Computed values

DFT (PBE) gives Si10C8SnGe (P1) a mean distance from Sn to its 3 nearest neighbours of 2.177 Å. DFT (PBEsol) gives Na$_4$O$_3$Sn (Cc) a mean distance from Sn to its 3 nearest neighbours of 2.038 Å.